DFT results

LDA run on ZnO:Na,Ga (16.7 and 16.7 cat%, respectively), layered hexagonal structure with the layers fixed flat, no applied stress, one SQS realization with cell contents Zn32Na8Ga8O48 (remark: not checked against measurements) finished: energy referenced to the wurtzite polymorph = 66.6 meV per formula unit
HSE06 on r2SCAN+rVV10 geometries run on cubic rocksalt (B1) Al0.67Sc0.33N with calcium and silicon substituting 8.33% and 8.33% of the cations, respectively, no applied stress, one SQS realization with cell contents Al24Sc16Si4Ca4N48 (remark: the same calculation in r2SCAN+rVV10 missed its lab check) finished: energy referenced to the wurtzite polymorph = 190.5 meV per formula unit
r2SCAN run on sphalerite-type AlN with As on 4.17% of the anion positions, fully relaxed Al48N46As2 supercell (remark: not checked against measurements) finished: energy referenced to the wurtzite polymorph = 55.7 meV per formula unit
PBEsol run on cubic rocksalt (B1) AlN with beryllium and silicon substituting 16.7% and 16.7% of the cations, respectively, no applied stress, one SQS realization with cell contents Al32Be8Si8N48 (remark: the same calculation in r2SCAN+rVV10 missed its lab check) finished: energy referenced to the wurtzite polymorph = 354.1 meV per formula unit
PBEsol run on cubic rocksalt (B1) GaN with lithium and phosphorus substituting 8.33% and 8.33% of the cations, respectively, no applied stress, one SQS realization with cell contents Ga40Li4P4N48 (remark: the same calculation in r2SCAN+rVV10 missed its lab check) finished: energy referenced to the wurtzite polymorph = 608.6 meV per formula unit
PBEsol run on rock salt Al0.67Sc0.33N with P on 2.08% of the anion sites, stress-free, one quasi-random Al32Sc16PN47 cell (remark: the same calculation in r2SCAN+rVV10 missed its lab check) finished: energy referenced to the wurtzite polymorph = 71.6 meV per formula unit
r2SCAN run on zinc-blende AlN doped with 12.5% Ca on the cation sublattice and compensated by 4.17% vacancies on the N sublattice, no applied stress, one SQS realization with cell contents Al42Ca6N46 (remark: not checked against measurements) finished: energy referenced to the wurtzite polymorph = 109.3 meV per formula unit
HSE06 on r2SCAN+rVV10 geometries run on zinc blende GaN with Sr on 8.33% of the cation sites and Ge on 8.33% of the cation sites, stress-free, one quasi-random Ga40Sr4Ge4N48 cell (remark: not checked against measurements) finished: energy referenced to the wurtzite polymorph = 7.2 meV per formula unit
HSE06 on r2SCAN+rVV10 geometries run on magnesium and tungsten co-doped zinc blende GaN, 25 at.% Mg and 8.33 at.% W on the cation sublattice, no applied stress, one SQS realization with cell contents Ga32Mg12W4N48 (remark: not checked against measurements) finished: energy referenced to the wurtzite polymorph = -18.4 meV per formula unit
HSE06 on r2SCAN+rVV10 geometries run on gallium and yttrium co-doped zinc blende AlN, 12.5 at.% Ga and 12.5 at.% Y on the cation sublattice, no applied stress, one SQS realization with cell contents Al36Ga6Y6N48 (remark: not checked against measurements) finished: energy referenced to the wurtzite polymorph = 51.7 meV per formula unit